GePb7 (P-43m) by PBE -> enthalpy of formation 0.27 eV per atom
Ta3MoSe8, sheet by r²SCAN (remark: doubtful: it includes the strain energy of another functional's geometry) -> enthalpy of formation -0.81 eV per atom